Calculated properties

| Crystal | Space group | System | Theory | Result |
|---|---|---|---|---|
| Tm2OS2 | P21/c | (100) surface, ending in S over Tm | r2SCAN meta-GGA | shift of the outer S atoms toward the vacuum, relative to the slab midplane -0.07 Å |
| AgC2N3 | Pnma | (010) surface, ending in AgC2N3 over AgC2N3 | r2SCAN+rVV10 | shift of the outer Ag atoms toward the vacuum, relative to the slab midplane -0.11 Å; shift of the outer C atoms toward the vacuum, relative to the slab midplane -0.05 Å |
| Ba8AgN2 | C2/m | (001) surface, ending in half a plane of Ag over 3 Ba | r2SCAN+rVV10 | shift of the outer Ag atoms toward the vacuum, relative to the slab midplane 0.18 Å |
| Ti<sub>4</sub>InN(010) surface | Cmcm, orthorhombic | terminated by a half layer of Ti over TiInN | r2SCAN meta-GGA | shift of the outer Ti atoms toward the vacuum, relative to the slab midplane -0.18 Å |
| NiAs-type CrSb(0001) surface | - | terminated by a half layer of Sb over Cr | r2SCAN meta-GGA | shift of the outer Sb atoms toward the vacuum, relative to the slab midplane -0.12 Å |
| Sc<sub>2</sub>CrB<sub>6</sub>(100) surface | Pbam, orthorhombic | terminated by B over a half layer of B and Sc | r2SCAN meta-GGA | shift of the outer B atoms toward the vacuum, relative to the slab midplane -0.25 Å |
| LiNbF<sub>6</sub>(10-14) surface | R-3, rhombohedral | terminated by a half layer of F over a half layer of F and LiNbF<sub>2</sub> | r2SCAN meta-GGA | shift of the outer F atoms toward the vacuum, relative to the slab midplane 0.11 Å |
| Ti<sub>2</sub>O(PO<sub>4</sub>)<sub>2</sub>(100) surface | P-1, triclinic | terminated by O over O | r2SCAN meta-GGA | shift of the outer O atoms toward the vacuum, relative to the slab midplane 0.11 Å |